amorphous Ni82P11Zr7 / r²SCAN (remark: a learned potential made the glass; the density missed its lab check) / mean coordination by solid-angle shells: 11.953 / mean bond length by solid-angle shells: 2.514 Å
non-crystalline Ti₅₇Cu₃₃B₁₀ / r²SCAN (remark: a learned potential made the glass; the density missed its lab check) / mean coordination by solid-angle shells: 12.073 / mean bond length by solid-angle shells: 2.708 Å
non-crystalline Ni₈₅W₁₅ / r²SCAN (remark: a learned potential made the glass; the density missed its lab check) / mean coordination by solid-angle shells: 12.120 / mean bond length by solid-angle shells: 2.511 Å
non-crystalline Fe₆₆B₁₇Hf₉Co₈ / r²SCAN (remark: a learned potential made the glass; the density missed its lab check) / mean coordination by solid-angle shells: 12.085 / mean bond length by solid-angle shells: 2.534 Å